Calculated properties

1. a Si vacancy with added 3 H near the interface of nitrided SiO2 on 4H-SiC(11-20), 2.2 Å into the 4H-SiC from interface 1: r2SCAN (remark: one site in one model; a nearby site is lower; a lower state of another sort isn't counted; not checked against measurements) binding energy (positive if bound) relative to 3 separate atoms of interstitial H 6.8 Å into the 4H-SiC (Fermi level at the CBM of 4H-SiC) 8.31 eV